Formula; Symmetry; Method; Remark; Result
Y₂IrIn; P4/mmm; r2SCAN; -; "unscreened plasma energy of free electrons 4.69 eV; least unscreened plasma energy over polarisations 4.07 eV; lowest plasmon 12.52 eV; plasmonic quality −ε1/ε2 at 633 nm 0.13; sunlight absorbed by an opaque piece 43 %; daylight through a 10 nm film 32 %"
Cs₂KCdF₅; Immm; r2SCAN shifted to the HSE06 gap; -; "refractive index at 589 nm (along a) 1.51; refractive index at 589 nm (along b) 1.50; refractive index at 589 nm (along c) 1.51"
ZrIrPdAl; F-43m; r2SCAN; -; "nearest neighbours (Ir–Al) 2.76 Å; nearest neighbours (Zr–Ir) 2.76 Å; nearest neighbours (Zr–Pd) 2.76 Å"
C11H8ClN3O; P-1; r2SCAN+rVV10 shifted to the HSE06 gap; -; "onset of direct absorption at 1 per μm 3.24 eV; calculated onset above band gap 0.07 eV; onset of direct absorption at 10 per μm 3.47 eV; direct absorption at 589 nm 0.00 per μm; efficiency of an ideal solar cell 0.5 μm thick by direct absorption 2.5 %"
HoTe₂O₅Cl; P-1; HSE06; 4f levels left out; calculated band gap 4.00 eV
KUSe₂Cl; P2₁/m; HSE06; -; calculated least direct gap 2.46 eV
Mg₃Pt₁₂Ge; P4/mmm; r2SCAN; -; "electrons per atom (filled shells, Pt 5d) 9.0; band centre from the Fermi level (filled shells, Pt 5d) -3.37 eV; electrons per atom (filled shells, Ge 4s) 1.6; band centre from the Fermi level (filled shells, Ge 4s) -8.57 eV; electrons per atom (filled shells, Ge 4p) 2.6; band centre from the Fermi level (filled shells, Ge 4p) -5.34 eV"
Sr₂Rh₃Ge; R-3m; r2SCAN; -; "absorption of a small sphere in water (400 to 700 nm) 21 μm²/μm³; absorption of a small sphere in water (700 to 1350 nm) 5.1 μm²/μm³"
BiCoF₅; C2/c; r2SCAN+U; -; magnetic moment 0.00 μB/atom
calcium hexafluoroplatinate(IV); P-31c; r2SCAN; -; formation energy -2.59 eV/atom
SrGeMoO5; C2/c; r2SCAN+U; -; volume 13.4 Å³/atom
La2WC3; Cmce; r2SCAN; -; cohesive energy with spin-orbit coupling 6.64 eV/atom